Calculated properties

formula; symmetry; system; method; remark; result
hexagonal BN; -; Be dopant on a B site neighboring a N-site vacancy, at the measured lattice, charge +1, spin 1/2, about Cs symmetry, nucleus: B with 3 N at 1.40 to 1.48 Å, 2.57 Å from the atom with the most spin, mean of 2 alike; r2SCAN on HSE06 geometries; "this charge is never the stable one; in a test radical the isotropic part was over 25% off the all-electron value"; "isotropic ¹¹B hyperfine coupling a 7.05 MHz; axial ¹¹B hyperfine coupling b (A∥ = a + 2b) 1.03 MHz"
zinc-blende GaAs; F-43m; B on Ga's site next to Ga on As's site, charge -1, spin 1/2, about Cs symmetry, nucleus: B with 1 Ga at 2.12 Å and 3 As at 2.15 Å, part of the defect, 2.12 Å from the atom with the most spin; r2SCAN on HSE06 geometries; in a test radical the isotropic part was over 25% off the all-electron value; "isotropic ¹¹B hyperfine coupling a -6.99 MHz; axial ¹¹B hyperfine coupling b (A∥ = a + 2b) -0.19 MHz"
cubic diamond (C); -; substitutional B neighboring substitutional N, charge -1, spin 1/2, about Cs symmetry, nucleus: B with 1 N at 1.52 Å and 3 C at 1.57 to 1.59 Å, part of the defect, 2.73 Å from the atom with the most spin; DD-PBE0 on HSE06 geometries; -; "isotropic ¹¹B hyperfine coupling a -2.35 MHz; axial ¹¹B hyperfine coupling b (A∥ = a + 2b) 1.39 MHz; quadrupole coupling eQVzz/h of ¹¹B 1.08 MHz; net spin on the atom (in its Voronoi cell) 0.000 electrons"
hafnon (HfSiO₄); -; B dopant on a Si site neighboring a H interstitial defect, charge -1, spin 1/2, about C1 symmetry, nucleus: B with 3 O at 1.44 to 1.48 Å, part of the defect and with the most spin; HSE06; "this charge is never the stable one; in a test radical the isotropic part was over 25% off the all-electron value"; "isotropic ¹¹B hyperfine coupling a 222 MHz; axial ¹¹B hyperfine coupling b (A∥ = a + 2b) 29.2 MHz"